Computed values

| crystal | method | largest atomic magnetic moment [Bohr magnetons] | saturation magnetic polarisation J_s [T] | absolute value of the spin polarization at E_F [%] | energy change from FM to the most stable non-FM ordering [meV per magnetic atom] |
|---|---|---|---|---|---|
| filled skutterudite LaFe₄Sb₁₂ | DFT (r2SCAN) | 1.13 | 0.00 | 0.00 | -16 |